DFT results

According to r2SCAN+rVV10, orthorhombic KCdSb (Pnma) has an electron effective mass of 0.06 m₀.
According to r²SCAN, orthorhombic KLuZnSe3 (Cmcm) has an electron effective mass of 0.44 m₀.
At the r²SCAN level, orthorhombic SrSeS (Ima2) shows an electron effective mass of 0.53 m₀.
According to r2SCAN+rVV10, NaCaIBr2 (P-1) has an electron effective mass of 0.38 m₀.
At the r2SCAN+rVV10 level, RbHgAuSe2 (Cmme) shows an electron effective mass of 0.38 m₀.
At the r2SCAN+rVV10 level, orthorhombic Cs2Hg3Se4 (Ibam) shows an electron effective mass of 0.24 m₀.
According to r2SCAN+rVV10, CuTeSCl (P21/c) has an electron effective mass of 1.12 m₀.
According to PBE, orthorhombic SrAu2GeS4 (I222) has an electron effective mass of 0.38 m₀.
At the r2SCAN+rVV10 level, Ca3GeSe4 (R3m) shows an electron effective mass of 0.25 m₀.
At the r2SCAN+rVV10 level, monoclinic InS (C2/m) shows an electron effective mass of 0.32 m₀. As measured, InS (orthorhombic, Pnnm) has an electron mass of 0.4 m_e.
At the r²SCAN level, orthorhombic ScSbO4 (Cmmm) shows an electron effective mass of 0.39 m₀.
At the r²SCAN level, BaSn2O5 (Cmmm) shows an electron effective mass of 0.22 m₀.
According to r2SCAN+rVV10, cubic Ag3CuBr4 (Pm-3m) has an electron effective mass of 0.24 m₀.
At the r2SCAN+rVV10 level, orthorhombic KCuBeSiSe4 (Ama2) shows an electron effective mass of 0.88 m₀.
According to r²SCAN, orthorhombic K2GeO3 (Cmc21) has an electron effective mass of 0.48 m₀.
According to r2SCAN+rVV10, tetragonal TlInSe2 (I4/mcm) has an electron effective mass of 0.43 m₀.
At the r2SCAN+rVV10 level, triclinic PtRhSeBr5 (P-1) shows an electron effective mass of 0.96 m₀.
According to r2SCAN+rVV10, hexagonal Tl3OBr (P63/mmc) has an electron effective mass of 0.28 m₀.
According to r2SCAN+rVV10, trigonal ThMg2Ge2 (P-3m1) has an electron effective mass of 0.24 m₀.
At the r2SCAN+D4 level, orthorhombic CuSiSe2Br (Pmn21) shows an electron effective mass of 0.39 m₀.
At the r²SCAN level, trigonal CdGa2I8 (P-3) shows an electron effective mass of 0.29 m₀.
At the r2SCAN+D4 level, orthorhombic Sc2O2ICl (Pmm2) shows an electron effective mass of 1.68 m₀.
According to r²SCAN, monoclinic Al4CO4 (Cm) has an electron effective mass of 0.39 m₀.
According to r²SCAN, GeSi2N4 (Fd-3m) has an electron effective mass of 0.35 m₀.